layered hexagonal (held flat) AlN with Si on 8.33% of the cation sites and C on 8.33% of the anion sites, stress-free, one quasi-random Al44Si4C4N44 cell by LDA (remark: not checked against measurements) => energy relative to the wurtzite phase 233.8 meV per formula unit
clean Cu(111), C atom (bonded to 3 H and O) of intact adsorbed OCH3, coverage 1.14 × 10¹⁴ cm⁻² by r²SCAN ΔSCF on r²SCAN+rVV10 geometries => core-level C 1s binding energy (from the Fermi level, calibrated to one measured line) 285.82 eV
2D heterojunction of monolayer HfSe2 and polar α-In2Se3-structured monolayer In2Te3, 2×2/√3×√3 interface, twist θ = 30°, polar sheet strained to commensurability, its P toward HfSe2, contact on its CN = 4 side by rev-vdW-DF2 (remark: not checked against measurements; rough, as the gap is nearly or fully closed; a negative gap means that bands overlap) => theoretical band gap 0.00 eV
diamond (carbon), substitutional silver atom, charge state -1, S = 1, approximately C_3v symmetry by HSE => net spin on all the Ag atoms 0.41 electrons, net spin on all the C atoms 1.59 electrons
N-decorated regular C-C bond near the interface of SiO2 on polar 4H-SiC faces, model 4, 1.1 Å into the 4H-SiC from its (0001) silicon-face interface with SiO2 (interface 1) by HSE (remark: one site in one model; the passivant doesn't stay bonded at the defect; the defect moves or rebonds away from this site; includes a wider rearrangement of the stack; this method missed its lab check) => transition level above valence band of 4H-SiC (+1/0) 1.54 eV, transition level above valence band of 4H-SiC (0/-1) 2.72 eV
(0001) face of beta-Si3N4 bearing 6.0 NH2 and 6.0 NH species per square nanometre, O atom (in C5CrO5; bonded to C; 2.4 Å above the adsorbate-free surface's top heavy atom; one of 4 alike) of the adsorbed product of the step Cr(CO)6 → Cr(CO)5* + CO, coverage 0.67 × 10¹⁴ cm⁻² by HSE06 ΔSCF on r²SCAN+rVV10 geometries (remark: not checked against measurements; the product may have lower forms; less sure, as electrons probably drifted into a level that the hole pulls down) => core-level O 1s binding-energy shift (relative to O bonded to C in gaseous Cr(CO)6) -2.60 eV
amorphous GeSe2, reaction Ge-Se + NH3 → Ge-NH2 + H-Se of one molecule with one Ge-Se bond, at one 2.37 Å bond picked for a low transition state, with the attacked Ge bonded to 4 Se, and the leaving Se to 2 Ge at an angle of 101° to the bond, at the transition state by r²SCAN+rVV10 (remark: a learned potential made the glass; a higher saddle may lie on the way) => imaginary wavenumber with the rest of the glass held still 113 cm-1, distance from the attacked Ge to the leaving Se 4.01 Å, distance from the attacked Ge to the molecule's N 1.82 Å, distance from the molecule's N to the transferred H 2.82 Å, distance from the leaving Se to the transferred H 1.48 Å
diamond cubic Si (Fd-3m), S on Si's site next to Zn on Si's site, charge +1, spin 1/2, about Cs symmetry, nucleus: S with 3 Si at 2.34 to 2.35 Å and 1 Zn at 2.59 Å, part of the defect, 4.03 Å from the atom with the most spin by PBEsol on HSE06 geometries (remark: probably depends on the cell's size; the isotropic part lacks core polarization) => isotropic ³³S hyperfine coupling a -0.57 MHz, axial ³³S hyperfine coupling b (A∥ = a + 2b) 0.64 MHz
tetragonal strontium titanate, cobalt incorporated on the titanium sublattice, overall spin moment 4 μB when the defect charge is -1, 3 μB when it is -2 by DD-r²SCAN + one-dimensional multiphonon theory with HSE06 coupling (remark: a real capture probably passes through an excited state; depends on the cell's size; may include a distortion of the host itself; such values missed their lab check badly, and real capture can be far faster) => direct multiphonon capture cross-section at 300 K (electron capture at charge -1) 8e-17 cm²
tantalum nitride (TaN) (P-6m2, no. 187), (10-10) cleavage through a layer of substitutional Mn on Ta sites, WC prototype, Mn coverage 2.95 nm⁻², i.e. 1 Mn per 4 primitive in-plane cells, charge-neutral supercell, cut through an interplanar gap of 1.70 Å, one face N-terminated and the other Ta-terminated by r²SCAN (remark: r2SCAN probably overstates the clean faces' magnetism) => traction (at a rigid opening of 2.2 Å) 2.86 GPa
zinc-blende GaP (F-43m), Ru on Ga's site, charge +1, no free-carrier scattering, 1e20 defects/cm³ by HSE06 (partly with r²SCAN force constants) + T-matrix and Boltzmann transport (remark: the same calculation in r2SCAN missed its lab check on dopants that give free carriers; the defect's scattering is probably a little low; from a small supercell, whose images affect the defect strongly) => reduction of the lattice thermal conductivity at 300 K 26 %, added thermal resistivity at 300 K 3.1 m K/kW
vacuum-separated ZrO2 (111) slab containing 5 cation planes and constructed from the non-centrosymmetric orthorhombic structure (space group Pca2_1), top and bottom surfaces each with 1 adsorbed HCl per 46 Å² cell, polar direction c by r²SCAN+rVV10 (remark: not checked against measurements; it may have no barrier to the lower form; sensitive to the arrangement of H; only metastable) => vacuum level at the polarization's positive face minus that at its negative face -1.35 eV, change in ionisation energy from the bare film (from the bulk band edge, mean of both faces) 0.77 eV
SiHCl2 adsorbed on Si-terminated PtSi(011) (axes b < a < c) precovered with 15.8 Si per nm², cell cross-section 1.58 nm^2 by rev-vdW-DF2 (remark: the surface itself rearranges; the layer rearranges into a higher form than its reference, and a lower one may exist; the search may have missed a lower arrangement of the layer) => shortest bond from adsorbate Si to surface Si 2.34 Å, longest Cl-Si bond length within the adsorbate 2.08 Å, Si-H bond length within the adsorbate 1.49 Å
4H-silicon carbide, magnesium incorporated on the silicon sublattice complexed with chlorine incorporated on the carbon sublattice, ground-state configuration in each charge state by HSE (remark: not checked against measurements) => lowest principal value of the elastic dipole (positive if it expands the crystal) (charge 0) 19.5 eV, middle principal value of the elastic dipole (positive if it expands the crystal) (charge 0) 25.2 eV, highest principal value of the elastic dipole (positive if it expands the crystal) (charge 0) 28.3 eV
an O vacancy holding one H in amorphous In-Nb oxide (In:Nb = 5:1), charge +1, with H bonded to In at 1.80 Å, and 2.87 Å from the nearest O by r²SCAN (remark: a learned potential made the glass; this method's wavenumbers just missed their lab check) => highest harmonic wavenumber of H 1425 cm-1, Bader charge of H -0.43 e
isolated Au adatom on Ru(0001) under 3% biaxial tensile strain by GGA-PBEsol (remark: not checked against measurements) => hopping diffusion barrier in the easiest direction 0.130 eV
regular Hf-O bond near the interface of HfO2 on GaN(0001), 1.4 Å into the amorphous HfO2 from interface 1, the Ga face, (0001), of GaN against HfO2, total charge 0, reaction: among the atoms of Hf-O + H2, a step that breaks H-H and forms O-H, Hf-H and Hf-H by HISS (remark: one path at one site in one model; not checked against measurements) => energy of the initial state relative to the neutral site alone and H2 in the gas 1.25 eV, energy of the final state relative to the neutral site alone and H2 in the gas 1.17 eV
clean (10-10)-oriented InN surface, neutral Sb atom on N's site, periodic surface cell, 1.61 nm² by r²SCAN+rVV10 => mean length of the Sb atom's bonds to the host (in the top atomic layer) 2.79 Å, mean length of the Sb atom's bonds to the host (in the second atomic layer) 2.78 Å, mean length of the Sb atom's bonds to the host (in the fourth atomic layer) 2.63 Å, mean length of the Sb atom's bonds to the host (in the sixth atomic layer) 2.62 Å
monoclinic hafnium oxide, tin incorporated on the hafnium sublattice complexed with tin incorporated on the hafnium sublattice, ground-state configuration in each charge state by HSEsol (remark: not checked against measurements) => relaxation volume (charge +1, Fermi level at the valence band top) 0.4 Å³, relaxation volume (charge +1, Fermi level at the conduction band bottom) 2.2 Å³
gaseous MnCp(CO)(PH3), name: carbonyl(cyclopentadienyl)(phosphine)manganese by G0W0@ωB97X-D3(BJ)//ωB97X-D3(BJ) (remark: not checked against measurements; a ground state's spin is unsure) => binding energy of occupied level 25 (counted from the highest, with levels of like energy grouped) 22.4 eV, binding energy of occupied level 26 (counted from the highest, with levels of like energy grouped) 26.8 eV, binding energy of occupied level 27 (counted from the highest, with levels of like energy grouped) 33.0 eV
Al(N(CH3)2)2(C5H5)_ads → Al(N(CH3)2)(C5H5)_ads + N(CH3)2_ads on the Al-terminated Ni2Al3 (10-11) surface by r²SCAN+rVV10//rev-vdW-DF2 (remark: the same calculation in rev-vdW-DF2 missed its lab check) => energy of the transition state relative to the gas-phase reactant -2.53 eV
Ir(cyclo-C(CH2)CHCHCHCH)* → Ir* + cyclo-C(CH2)CHCHCHCH* on Ir(211) by harmonic transition-state theory on r²SCAN+rVV10//rev-vdW-DF2 (remark: the same calculation in rev-vdW-DF2 missed its lab check on barriers; an adsorbate's ring lies on the surface, and has nearly left its metal) => log10 of the forward rate constant in s⁻¹ (200 °C) 1.6, log10 of the forward rate constant in s⁻¹ (300 °C) 3.6, log10 of the forward rate constant in s⁻¹ (400 °C) 5.0
MoF5* → MoF4* + F* on Mo(110) already carrying 3.6 × 10¹⁴ C2H5/cm², cell cross-section 1.12 nm^2 by r²SCAN+rVV10//rev-vdW-DF2 (remark: the same calculation in rev-vdW-DF2 missed its lab check on clean surfaces' barriers; it may split as it lands) => activation barrier from the adsorbed reactant 0.36 eV
amorphous Ga-Zn oxide (Ga:Zn = 1:1), Zn atom (bonded to 3 O at 1.88 to 1.93 Å), defect-free, quenched sample 3 by r²SCAN (remark: such values missed their lab check; a learned potential made the glass) => quadrupole coupling C_Q of ⁶⁷Zn 53.0 MHz, field-gradient asymmetry η 0.28
reaction Ru(tmm)(CO)3* → Ru(CH2C(CH)CH2)(CO)3* + H* on Al-terminated RuAl(100) precovered with 22.3 Ru per nm², 1.61 nm² cell, tmm: trimethylenemethane by rev-vdW-DF2 (remark: this method missed its lab check on clean surfaces' barriers; the program warned about an electronic state; the search may have missed a lower arrangement of the layer; it binds differently on the clean surface) => energy of the transition state less that on the clean surface, both relative to the gas -4.80 eV
amorphous ternary oxide containing gallium and zinc in a mole ratio of 5 to 1, O atom (bonded to 3 Ga at 1.84 to 1.98 Å), undefected host, quenched structure no. 4 by HSE06 on r²SCAN geometries (remark: such values missed their lab check; a learned potential made the glass) => quadrupole coupling C_Q of ¹⁷O 5.60 MHz
clean Al(111), Co atom (bonded to 4 C, and to 3 Al of the surface) of intact adsorbed CoCp(CO)2, coverage 0.91 × 10¹⁴ cm⁻² by PBEsol ΔSCF on r²SCAN+rVV10 geometries (remark: its lab check passed, but had no case like this; partly dissociated, with a bond stretched by over 18%; its calibration, in a metal, may not carry over; less sure for a transition metal in a compound) => core-level Co 2p3/2 binding energy (from the Fermi level, calibrated to one measured line) 779.37 eV
anatase TiO2 (I41/amd), Co on Ti's site, net spin 3 μB at charge +2 and 2 μB at charge +1, in a metastable form at charge +1 by HISS (remark: the same atoms are lower as another defect; the spin is unsure) => mass-weighted displacement ΔQ between the charge states (+2/+1) 1.46 amu^½ Å, largest displacement of an atom between the charge states (+2/+1) 0.09 Å
ordered In0.25Al0.75As (P-43m, no. 215), carbon incorporated on the indium sublattice, ordered compound, μi set to the pure elements by HSE (remark: not checked against measurements) => formation energy with Fermi level in mid gap 4.94 eV, most stable charge with Fermi level in mid gap 1 e, formation energy with Fermi level at valence band top (charge +1) 3.86 eV, formation energy with Fermi level at valence band top (charge 0) 5.29 eV, formation energy with Fermi level at valence band top (charge -1) 7.04 eV
gaseous Ir(acac)(C4H6), name: (acetylacetonato)(butadiene)iridium by G0W0@ωB97X-D3(BJ)//ωB97X-D3(BJ) (remark: not checked against measurements) => binding energy of occupied level 25 (counted from the highest, with levels of like energy grouped) 23.9 eV, binding energy of occupied level 26 (counted from the highest, with levels of like energy grouped) 24.6 eV, binding energy of occupied level 27 (counted from the highest, with levels of like energy grouped) 25.7 eV, binding energy of occupied level 28 (counted from the highest, with levels of like energy grouped) 31.4 eV
molybdenum phosphide (MoP) (P-6m2, no. 187), palladium diffusing by the vacancy mechanism, at a P lattice site with a paired P vacancy, rich limits bounded by the pure elements or by spontaneously forming vacancies, no competing compounds included by optB86b-vdW on r²SCAN geometries (remark: the same calculation in r2SCAN missed its lab check; diffusion in real samples may be far faster) => activation energy of diffusion with equilibrium vacancies (Mo-rich) 3.43 eV, activation energy of diffusion with equilibrium vacancies (P-rich) 4.80 eV
TaSi2 (P6222), V migration by the interstitial mechanism by r²SCAN => magnetic moment of V (at the transition state) 0.57 μB, relaxation volume (at the transition state) 19.2 Å³, shortest V-Si distance (at the transition state) 2.27 Å, shortest V-Ta distance (at the transition state) 2.51 Å